{"formula": "cation-deficient wurtzite AlN with 2.08% of cation sites vacant to compensate Zr on 6.25% of cation sites", "case": "(0001) epitaxial film, biaxial strain of -3%, alloy modelled by one Al₄₄Zr₃N₄₈ SQS, spatially uniform P reversal passing through hexagonal BN-like layers", "xc": "DFT-LDA", "remark": "the same calculation in r2SCAN+rVV10 missed its lab check; real films switch at far lower fields", "intrinsic coercive field from the path's steepest slope (forward) [MV/cm]": 42.0, "intrinsic coercive field from the path's steepest slope (backward) [MV/cm]": 41.9}
{"formula": "tetragonal (P42/nmc) Hf0.5Zr0.5O2 with Sn on 6.25% of the cation sites", "case": "clamped to the polar phase's (111) plane at -2% biaxial strain, in its own lowest orientation, one quasi-random Hf15Zr15Sn2O64 cell", "xc": "DFT-LDA", "remark": "not checked against measurements; the tetragonal cell is distorted, and is tetragonal only on average", "shortest edge of the pseudocubic cell [Å]": 5.060, "middle edge of the pseudocubic cell [Å]": 5.063, "longest edge of the pseudocubic cell [Å]": 5.197}
{"formula": "nickel monosilicide (NiSi)", "sg": "#62", "case": "(110) cleavage, MnP-type lattice (b shortest, c longest axis), corrugated cut interlocking by 0.40 Å, Si-terminated on both faces", "xc": "RPBE on rescaled r2SCAN geometries", "remark": "not checked against measurements; this cut was chosen for its relaxed work, and a flat one may break fewer bonds", "rigid work of separation (both faces together, unrelaxed) [J/m²]": 3.78, "peak traction (in rigid separation, estimated at r2SCAN's peak opening) [GPa]": 24.8}
{"formula": "bare Pd(111)", "case": "ordered monolayer of the amine C18H39N (R-NH2 → RNH2*, R = octadecyl), 5.09 molecules per nm², 1 per cell", "xc": "optB88-vdW on rev-vdW-DF2 geometries", "remark": "this kind of calculation missed its lab check; r2SCAN+rVV10's magnetism here may be an artefact; such changes were mostly too negative; noisy by about 0.05 eV", "change in work function on coating [eV]": -3.27}
{"formula": "Si(100)-(2×1), with one OH and one H on each dimer, and every OH on the same side of the row", "case": "recoil ejection of H from the surface, kick along the outward normal to the H atom, which has 1 H-Si bond to the surface and lies 0.64 Å below the highest atom, 1.18 nm² cell at 0 K", "xc": "r2SCAN+rVV10 on r2SCAN geometries", "remark": "the same calculation in r2SCAN missed its lab check on differences between elements' cohesive energies", "frozen-atom removal energy (to take neutral H far away with every atom frozen) [eV]": 3.50}
{"formula": "gaseous ZnEt2(NCMe)", "case": "name: (acetonitrile)diethylzinc", "xc": "binary-encounter-Bethe (BEB) theory on G0W0 levels//ωB97X-D3(BJ)", "remark": "not checked against measurements", "total electron-impact ionization cross section at 70 eV [Å²]": 22.5, "total electron-impact ionization cross section at 100 eV [Å²]": 22.1, "total electron-impact ionization cross section at 200 eV [Å²]": 18.0, "total electron-impact ionization cross section at 500 eV [Å²]": 11.0, "total electron-impact ionization cross section at 1000 eV [Å²]": 6.85}
{"formula": "adsorbed SiH₂Cl₂ → adsorbed SiHCl₂ + adsorbed H on Co/Si-terminated CoSi(100) bearing 2.6 acac ligands per nm²", "case": "1.56 nm² cell, acac: acetylacetonate", "xc": "optB88-vdW//rev-vdW-DF2", "remark": "the same calculation in rev-vdW-DF2 missed its lab check on clean surfaces' barriers; any barrier to entering the layer is left out", "energy of the transition state relative to the gas-phase reactant [eV]": -0.29}
{"formula": "amorphous In-Zn oxide (In:Zn = 5:1)", "case": "In atom (bonded to 6 O; 3.80 Å from the defect) at interstitial H (charge -1; as a hydroxyl; nearest metals Zn at 2.4 Å, Zn at 2.4 Å, Zn at 2.5 Å, In at 2.5 Å and In at 3.1 Å)", "xc": "HSE06 on r2SCAN geometries", "remark": "such values missed their lab check, which had only other elements; a learned potential made the glass; metals trap two of the electrons, and in HSE06 such forms are almost never as stable as charge +1; includes a lasting rearrangement of the glass", "quadrupole coupling C_Q of ¹¹⁵In [MHz]": -139}
{"formula": "O_i defect in amorphous In-Ga-Zn oxide, cation ratio In:Ga:Zn = 2:1:3", "case": "at a site where it rests at charge 0 as a peroxide ion, with O bonded to Zn at 1.98 Å, Zn at 2.06 Å, Zn at 2.07 Å, and O bonded to Zn at 1.92 Å, In at 2.20 Å, Fermi level at the conduction band minimum, against ½O2", "xc": "DD-PBE0", "remark": "a learned potential made the glass; not checked against measurements, and a related check on crystals missed; one site in one model", "formation energy (charge 0) [eV]": 0.62, "formation energy (charge -2) [eV]": -1.65}
{"formula": "subsurface nitrogen occupying an interstitial position in Cu(111)", "case": "N coverage 9.9 atoms/nm² (5 per cell), most weakly bound atom at its most stable subsurface site within 2.15 Å of the surface, the rest staying adsorbed", "xc": "r2SCAN+rVV10 on rescaled rev-vdW-DF2 geometries", "remark": "the same calculation in rev-vdW-DF2 missed its lab check on pure metals; the layer reconstructs the surface, and other reconstructions may be lower; metastable, as a structure with a displaced host atom lies over 1 eV lower; reference state: metastable, as a structure with two adatoms bonded lies lower", "energy relative to N on the surface [eV]": -0.90}
{"formula": "reaction of Ni(tmeda)Cl₂ with F in the gas phase to form Ni(CH₃N(CH₃)CH₂CHN(CH₃)CH₃)Cl₂ + HF", "case": "tmeda: tetramethylethylenediamine", "xc": "ωB97X-D3(BJ)", "remark": "spin-contaminated", "reaction entropy at 298 K and 1 bar [J/(mol K)]": 33.3, "zero-point contribution to the reaction enthalpy [kJ/mol]": -12.1}
{"formula": "uncovered (111) face of iridium", "case": "C atom (bonded to O and Co; one of 2 alike) of intact adsorbed dicobalt hexacarbonyl tert-butylacetylene, at a coverage of 0.63/nm²", "xc": "r2SCAN ΔSCF on r2SCAN+rVV10 geometries", "remark": "not checked against measurements; partly dissociated, with a bond stretched by over 18%; at best metastable, as a reacted form is lower", "core-level C 1s binding-energy shift (relative to C bonded to O and Co in gaseous CCTBA, a mean over 6 such atoms, after adding the adsorbate-free surface's work function) [eV]": -1.90, "initial-state part of the C 1s shift (relative to C bonded to O and Co in gaseous CCTBA, a mean over 6 such atoms, after adding the adsorbate-free surface's work function) [eV]": 0.33, "final-state (screening) part of the C 1s shift (relative to C bonded to O and Co in gaseous CCTBA, a mean over 6 such atoms, after adding the adsorbate-free surface's work function) [eV]": -2.23}
{"formula": "SiO₂(101) (α-cristobalite, 4.9 single silanols/nm²)", "case": "band of the bend of OH bonded to In and Si (one mode per cell) at the reacting site before the step In-O-H* + HfCl4 → In-O-HfCl3* + HCl (earlier: InMe3 binds at O-H and loses Me as CH4, then H2O replaces the grafted group's Me with OH, releasing CH4 (twice)), simulation cell of 1.6 nm²", "xc": "rev-vdW-DF2", "remark": "not checked against measurements", "infrared intensity (per cell, field normal to the surface) [km/mol]": 100}
{"formula": "m-hafnium dioxide", "case": "technetium at the hafnium position, charge -2, spin 1/2, about C1 symmetry, nucleus: Hf with 7 O at 2.03 to 2.27 Å, 3.13 Å from the atom with the most spin", "xc": "r2SCAN on HSE06 geometries", "remark": "hardly checked against measurements for such a metal; the isotropic part lacks core polarization", "isotropic ¹⁷⁷Hf hyperfine coupling a [MHz]": 11.2, "axial ¹⁷⁷Hf hyperfine coupling b (A∥ = a + 2b) [MHz]": -0.17}
{"formula": "H/Si₀.₅Ge₀.₅(100)-(2×1) at a coverage of one H on each dimer atom", "case": "etch step (*Ge)2(*SiH)Ge• + HCl(g) → (*Ge)2(*SiH)GeCl + H(g) (the dangling bond taking Cl from HCl), in-plane cell area of 1.22 nm²", "xc": "HSE06-D3(BJ)//r2SCAN+rVV10", "remark": "not checked against measurements; one random arrangement of the alloy", "adsorption energy before reaction (negative if bound) [eV]": -0.26, "reaction energy (from the separated reactants to the separated products) [eV]": 0.72, "reaction energy (from the separated reactants to the adsorbed products, before desorption) [eV]": 0.73, "desorption energy of the gaseous product [eV]": -0.01}
{"formula": "addition MoOCl₄(g) + HBr(g) → Mo(OH)BrCl₄(g)", "xc": "ωB97X-D3(BJ)", "reaction entropy at 298 K and 1 bar [J/(mol K)]": -136.1, "zero-point contribution to the reaction enthalpy [kJ/mol]": 12.8}
{"formula": "O₂Si-back-bonded Si dangling bond near the SiO₂/Si(110) interface", "case": "1.4 Å into the amorphous SiO2 from interface 1, total charge 0, reaction: among the atoms of Si• + H2S, a step that breaks S-H and forms Si-H", "xc": "HISS", "remark": "one path at one site in one model; the products have a lower arrangement; not checked against measurements", "energy of the final state relative to the neutral dangling bond alone and H2S in the gas [eV]": 0.47}
{"formula": "molybdenum (Mo)", "sg": "#229", "case": "freestanding 1.18 nm (111) film, 13 atomic layers thick, top surface covered by an ordered fluorine overlayer at 5.8 atoms nm⁻², T = 300 K, current ∥ [101̄]", "xc": "PBEsol on rescaled r2SCAN geometries", "remark": "not checked against measurements", "ballistic conductance per width (Fermi level shifted by -0.2 eV) [G₀/nm]": 6.84, "ballistic conductance per width (Fermi level shifted by -0.1 eV) [G₀/nm]": 7.04, "ballistic conductance per width (Fermi level shifted by +0.1 eV) [G₀/nm]": 6.78, "ballistic conductance per width (Fermi level shifted by +0.2 eV) [G₀/nm]": 4.93}
{"formula": "niobium(IV) carbide (NbC)", "sg": "#225", "case": "tantalum at the niobium position, rich limits from the elemental reference phases or the onset of spontaneous vacancy formation, neglecting secondary compound phases", "xc": "r2SCAN meta-GGA", "remark": "not checked against measurements", "solution energy (Nb-rich, Ta from bulk Ta) [eV]": -1.45, "solution energy (C-rich, Ta from bulk Ta) [eV]": -1.51}
{"formula": "HZO (HfZrO₄)", "sg": "#7", "case": "rhodium at the hafnium position, M_tot = 1 μ_B at q = 0, M_tot = 0 μ_B at q = -1", "xc": "HISS", "remark": "the host also self-traps holes; from an extrapolated curve; such barriers missed their lab check, and real ones can be far lower", "classical capture barrier from the configuration-coordinate curves (hole capture at charge -1) [eV]": 0.50}
{"formula": "the gas-phase protolysis Pt(MeCp)(CH3)2(NH2) + NH3 → Pt(MeCp)(CH3)(NH2)2 + CH4", "xc": "PBE0-D3(BJ)//ωB97X-D3(BJ)", "remark": "the same calculation in ωB97M-V missed its lab check on transition metals' reaction enthalpies", "reaction enthalpy at 298 K [kJ/mol]": 29.5}
{"formula": "hydroxylated α-Al₂O₃(0001) with 15.3 bridging OH per nm²", "case": "reaction O-H* + Y(MeCp)3 → O-Y(MeCp)2* + MeCpH (first ligand exchange), simulation cell of area 1.37 nm²", "xc": "HSE06-D3(BJ)//r2SCAN+rVV10", "lowest unoccupied level of the slab (after the step, with any gaseous product gone, relative to vacuum) [eV]": -1.55}
{"formula": "saddle point of the gas-phase ZrCl₄ + (CH₃)₂NNH₂ → Zr(CH₃N(CH₃)NH)Cl₃ + HCl protolysis step", "case": "singlet-state reaction", "xc": "ωB97X-D3(BJ)", "Zr-Cl distance (breaking bond) [Å]": 3.07, "Zr-Cl Mayer bond order (breaking bond)": 0.28, "H-N distance (breaking bond) [Å]": 1.67, "H-N Mayer bond order (breaking bond)": 0.11, "Zr-N distance (forming bond) [Å]": 2.09, "Zr-N Mayer bond order (forming bond)": 1.11}
{"formula": "Cu replacing Ta at the (101̄2) twin boundary in TaN with the WC structure", "case": "substitutional at the most open Ta site, one solute per 0.69 nm²", "xc": "r2SCAN meta-GGA", "remark": "not checked against measurements", "segregation energy from a substitutional site in bulk TaN (negative if bound) [eV]": -1.90}